1. Nb2Ir2InSb [I-42d]: DFT-r2SCAN mean Nb Bader volume 15.2 Å³, mean Ir Bader volume 24.2 Å³, mean In Bader volume 19.0 Å³, mean Sb Bader volume 21.4 Å³
2. K4Y3NpS8 [R-3m]: r²SCAN+rVV10 mean K Bader volume 20.7 Å³, mean Y Bader volume 14.6 Å³, mean Np Bader volume 20.9 Å³, mean S Bader volume 33.3 Å³
3. monoclinic C18H10Br2Cl4N2 [P21/c, monoclinic]: r²SCAN+rVV10 mean C Bader volume 9.8 Å³, mean H Bader volume 5.6 Å³, mean N Bader volume 13.4 Å³, mean Br Bader volume 37.3 Å³, mean Cl Bader volume 29.1 Å³
4. monoclinic Bi2ClGaSe4 [C2/m, monoclinic]: r²SCAN+rVV10 mean Bi Bader volume 23.2 Å³, mean Ga Bader volume 12.4 Å³, mean Se Bader volume 28.5 Å³, mean Cl Bader volume 28.4 Å³